Calculated properties

Formula & System & Theory & Remark & σ$_{ion}$ (total, electron impact, 70 eV) [Å²] & σ$_{ion}$ (total, electron impact, 100 eV) [Å²] & σ$_{ion}$ (total, electron impact, 200 eV) [Å²] & σ$_{ion}$ (total, electron impact, 500 eV) [Å²] & σ$_{ion}$ (total, electron impact, 1000 eV) [Å²] \\
\hline
gaseous B(OH)2 & name: dihydroxoboron & binary-encounter-Bethe (BEB) theory on Hartree-Fock orbitals with an ωB97M-V threshold & not checked against measurements & 5.08 & 5.17 & 4.38 & 2.72 & 1.69 \\